Calculated properties

[ωB97X-D3(BJ)] product complex of the gas-phase ligand exchange Ti(N(CH3)2)4 + AlCl3 → Ti(N(CH3)2)3Cl + Al(N(CH3)2)Cl2, spin multiplicity 1: entropy minus the summed entropies of the isolated reactants, all at 1 bar and 298 K = -225.3 J/(mol K), additional inter-reactant N–Al bond distance = 1.91 Å, MBO(N–Al) for the additional bond between reactants 1 and 2 = 0.67, Hirshfeld partial charge summed over the first reactant's atoms = 0.28 e
[PBEsol + dilute-defect thermodynamics] orthorhombic ScSi (No. 63), Scᵢ center, most stable open-site configuration found, dumbbells excluded (remark: not checked against measurements): Arrhenius formation energy at 300 °C at exact stoichiometry = 5.45 eV, apparent activation energy of defect formation at 300 °C for a 0.2 at.% Sc excess = 3.34 eV, apparent activation energy of defect formation at 300 °C for a 0.2 at.% Si excess = 6.76 eV
[PBE0-D3(BJ) on r2SCAN+rVV10 geometries] a-Si:H with 10 at.% H (H₁₂Si₁₀₈ model), reaction Si-H + HF → Si-F + H2 of one molecule with one Si-H bond, at one 1.49 Å bond picked as typical, with the attacked Si bonded to 2 H and 2 Si, and the leaving H to 1 Si (remark: barely checked against measurements; a learned potential made the glass; some cells of the glass have a lower form; probably about 0.2 eV too low, to judge by coupled cluster on molecules): transition-state energy relative to the gas-phase molecule and pristine glass = 1.41 eV
[ωB97M-V/SMD//B3LYP-D4] the aqueous oxidation of the Si-Si bond of SiH2-Si on an edge of a ten-atom cage cut from silicon and capped with H, as on a (100) face (a cluster model of silicon) by H2O2, 3 further explicit waters, etchant at 1 mol/L, multistep oxidation (remark: this method missed its lab check): Gibbs free energy of the reactant complex relative to the separated reactants at 25 °C = 28.0 kJ/mol, G(intermediate) − G(separated reactants) with the bond still intact at 25 °C = 106.9 kJ/mol, ΔG‡ of TS2 measured from the separated reactants at 25 °C (Si–O formation with Si–Si and O–O scission) = 129.2 kJ/mol, free energy of the product complex with respect to the isolated reactants at 25 °C = -438.5 kJ/mol
[HSE06 (relaxed in HSE06)] hydrogen interstitial defect in a-In-Zn-O, In/Zn = 2/1 (remark: a learned potential made the glass; not checked against measurements; the RPA puts such levels lower in energy): std. dev. over samples of the (+1/-1) CTL (lowest-energy site per charge state, hydride sites only at charge -1) = 0.11 eV
[r2SCAN+rVV10] a single Ir adatom on Rh(110) (remark: this method missed its lab check on barriers; functionals disagree on its spin; the slab's magnetism may be an artefact): adatom migration barrier for hopping in the most favourable direction = 0.772 eV, hopping diffusion barrier along the second easiest direction = 1.857 eV, surface exchange barrier = 0.728 eV
[HSE06 hybrid DFT] monoclinic HfO2 (P21/c), In on Hf's site next to a vacancy of O, charge +2, spin 1/2, on the O site with 3 Hf at a mean 2.08 Å, about C1 symmetry, nucleus: In with 6 O at 2.09 to 2.22 Å, part of the defect, 2.2 Å from the atom with the most spin: Voronoi spin population of the atom = -0.004 electrons, integrated s spin density inside the atomic PAW sphere = -0.005 electrons, p-projected spin magnetization within the atom's PAW sphere = -0.005 electrons, integrated d spin density inside the atomic PAW sphere = 0.003 electrons
[ωB97X-D3(BJ)] the gas-phase oxidative addition Pt(CH3)2(cod) + CH4 → PtH(CH3)3(cod), cod: 1,5-cyclooctadiene: entropy of the singlet transition state relative to the separated reactants at 298 K and 1 bar = -146.2 J/(mol K), ZPE contribution to ΔH‡ relative to the separated reactants on the singlet surface = 2.1 kJ/mol
[ωB97M-V//ωB97X-D3(BJ)] gas-phase fragmentation of the RhHCl₂⁻ anion to RhCl₂⁻ and atomic hydrogen (remark: not checked against measurements): dissociation energy at 0 K = 2.45 eV
[HSE06 hybrid DFT] α-quartz SiO2 (P3221), Sn on Si's site next to interstitial O, charge +1, spin 1/2, about C1 symmetry, nucleus: Si with 4 O at 1.61 to 1.62 Å, 3.67 Å from the atom with the most spin (remark: the isotropic part lacks core polarization): isotropic ²⁹Si hyperfine parameter A_iso = 0.27 MHz, ²⁹Si anisotropic hyperfine parameter b (with A∥ = a + 2b) = -0.27 MHz
[binary-encounter-Bethe (BEB) theory on Hartree-Fock orbitals with an ωB97M-V threshold] gaseous AlCl(SH), name: chloro(sulfanyl)aluminium (remark: not checked against measurements): total electron-impact ionization cross section Q_ion(70 eV) = 10.2 Å², total electron-impact ionization cross section Q_ion(100 eV) = 9.46 Å², total electron-impact ionization cross section Q_ion(200 eV) = 7.01 Å², total electron-impact ionization cross section Q_ion(500 eV) = 3.90 Å², total electron-impact ionization cross section Q_ion(1000 eV) = 2.31 Å²
[rev-vdW-DF2//r2SCAN+rVV10] bare Cu(111), etch step CCl4(g) → CCl3 (on 3 Cu) + Cl (on 3 Cu), where the CCl3 is held only through its Cl, with no bond from its C to the surface (CCl4 breaking its C-Cl bond), 0.88 nm² cell (remark: not checked against measurements; a far lower form of the product probably exists): activation energy of the reverse reaction = 0.93 eV
[PBEsol on r2SCAN+rVV10 geometries] substitutional Ta atom occupying the Nb site at the (112̄0) wall between 180° domains in R3c LiNbO₃, Y wall, defect charge 0, fractional position (0, 0, 0) in the non-polar parent's rhombohedral cell, areal density one defect per 82 Å² (remark: not checked against measurements): activation energy for the domain wall to step through the defect (easier direction) = 0.145 eV, energy barrier for the DW to step through the point defect, hard direction of motion = 0.146 eV, overall barrier to wall passage through the defect, lower-barrier direction = 0.204 eV, overall migration barrier of the domain wall past the defect in the harder direction = 0.205 eV, energy barrier for moving the defect-free domain wall over the same wall area = 0.172 eV
[r2SCAN+rVV10] SiH4 adsorbed on W(110), with half a layer of O in threefold hollows (2×1), coverage 0.88 per nm², reacted: split into SiH3 (on W) and H (on W), 1 Si-H bond opened (remark: not checked against measurements; other products may be lower): adsorption energy with surface reaction, referenced to the gas-phase molecule (exothermic negative) = -1.55 eV
[RPBE on r2SCAN geometries] tetragonal Mo₂N (No. 141), vacancy-mediated Al diffusion, substituting for Mo, as a complex with a vacant Mo site (remark: not checked against measurements; the host's order may not be its lowest; the perfect host can distort, which makes this less sure; the ideal crystal is unstable in this method; may not be converged with the cell's size): Eb(solute–vacancy), with Eb > 0 for attraction = 0.00 eV
[r2SCAN+rVV10] amorphous phase of Al₂O₃, one He atom, static geometry at the minimum-energy site of one simulation cell, centre 2.5 Å from the closest atom of the guest-free glass, closest contact He···O = 2.53 Å (remark: a learned potential made the glass): highest harmonic frequency from the guest-only partial Hessian = 340 1/cm, 2nd highest harmonic normal-mode frequency of the gas species with the glass network fixed = 270 1/cm, harmonic vibrational frequency of the guest's 3rd highest mode with the glass atoms frozen = 220 1/cm
[r2SCAN on r2SCAN+rVV10 geometries] bare Mo(110), surface Mo atom (bonded to 10 Mo, and to W and Cl of the adsorbate; level with the adsorbate-free surface's top heavy atom; one of 2 alike) beside the adsorbed product of the step WCl5 → WCl4* + Cl*, coverage 0.89 per nm² (remark: the product may have lower forms): Bader atomic charge q(Mo) in the electronic ground state = 0.18 e, Bader charge of Mo with the core hole (hole charge included) = -0.30 e
[CCSD(T)//ωB97X-D3(BJ)] reaction SnH₃Cl(g) → SnH₃(g) + Cl(g) (remark: not checked against measurements): bond dissociation energy at 0 K = 3.94 eV
[r2SCAN+rVV10] free-standing (011̄2)-cut membrane of corundum-structured Ga₂O₃ (R3̄c) comprising 14 cationic layers, hkl relative to a 5.0 Å × 5.0 Å × 13.4 Å cell, unpassivated (remark: not checked against measurements): surface stress fxx (x along the 4.99 Å cell edge, tensile > 0) = -0.26 N/m, diagonal component of the surface stress tensor perpendicular to the 4.99 Å lattice vector (tension taken as positive) = 1.52 N/m, shear surface stress abs(f12) (axis 1 along the 4.99 Å lattice vector) = 0.01 N/m
[HSE06 on r2SCAN+rVV10 geometries] Zn₀.₆₇Mg₀.₃₃O, layered hexagonal, buckling suppressed by constraint, Be dopant on 16.7% of cation sites, fully relaxed Zn₂₄Mg₁₆Be₈O₄₈ supercell, one special quasi-random structure (remark: not checked against measurements): valence-band maximum relative to that of the wurtzite phase, aligned at the anions = 0.25 eV, conduction-band offset relative to the wurtzite phase, aligned at the anions = 0.05 eV
[r2SCAN+rVV10] amorphous Ta₂O₅ with 4.7 OH/nm², reaction MoO2Br2 → MoO2Br* + Br*, 1.27 nm² periodic slab model (remark: this method missed its lab check on barriers; a higher saddle may lie on the way; includes a surface proton's move; one patch of a glass that a learned potential made; other bonds change too; the saddle may be that of another motion; the slab has a lower form): activation energy from the adsorbed state = 0.13 eV
[r2SCAN meta-GGA] a-InGaZnO (In:Ga:Zn = 1:1:2), In atom (bonded to 5 O; 3.16 Å from the defect) at interstitial H (charge -1; as H on metal; nearest metals Zn at 1.7 Å, In at 2.1 Å, Zn at 2.3 Å, Ga at 2.6 Å and In at 3.2 Å) (remark: not checked against measurements; a learned potential made the glass; usually not the lowest form at this charge; without the cell's charged background, about 0.2 eV higher per unit of positive charge; with the core hole its sign may differ): In 1s XPS binding energy shift (initial-state approximation) referenced to the mean of all In sites in the defect-free film = -0.28 eV, change in the atom's initial-state In 1s binding energy on introducing the defect = -0.04 eV
[RPBE//rev-vdW-DF2] CH₃CH(CH₃)N* dissociation to CH₃C(CH₃)N* + H* at the (111) surface of nickel (remark: not checked against measurements): energy change of the surface reaction, each species adsorbed on its own = 0.09 eV
[r2SCAN meta-GGA] a-InGaZnO (In:Ga:Zn = 1:3:2), O atom (bonded to 2 Ga and 1 Zn; 2.58 Å from the defect) at an O vacancy holding two H (charge 0; as two H on metals; the missing O was bonded to 2 In, 1 Ga and 1 Zn; nearest metals In at 1.6 Å, Ga at 1.8 Å, Zn at 2.7 Å, In at 3.3 Å and Ga at 3.8 Å) (remark: such values missed their lab check; a learned potential made the glass; the structure isn't a minimum in HSE06; includes a lasting rearrangement of the glass): ¹⁷O quadrupolar coupling constant C_Q = 4.88 MHz, asymmetry ηQ of the quadrupole coupling tensor = 0.40